{"formula": "BaZrO3(110) [Pm-3m] grown on Cu2O(110) [Pn-3m]", "xc": "r²SCAN+rVV10 with HSE06 band edges", "valence offset (film less substrate) [eV]": -2.33, "conduction offset (film less substrate) [eV]": 0.397}
{"formula": "F-43m LiAlGe(110) on Pm-3m LaAlO3(110)", "xc": "r²SCAN+rVV10 with HSE06 band edges", "valence offset (film less substrate) [eV]": 3.93, "conduction offset (film less substrate) [eV]": -0.610}